Calculated properties

| compound | case | functional | remark | migration barrier in the easiest direction minus the bulk's, plus the segregation energy [eV] |
|---|---|---|---|---|
| Al self-interstitial diffusion along a grain boundary in CsCl-type IrAl (Σ3 symmetric tilt, plane (112), axis [1-10]) | - | DFT-r2SCAN | not checked against measurements; a path might leave an antisite behind; may depend on the cell's width | -2.56 |
| diffusion of the Ti self-interstitial along the coincidence interface of C54 TiSi2(001) with bcc Ta(110) | matched at 6:15 surface cells, rotated by 10.7°, Ta strained by 1.6% and 0.2%, with a the shortest axis and c the longest | RPBE | the same calculation in r2SCAN missed its lab check; an idealized interface; a path might leave an antisite behind | -1.38 |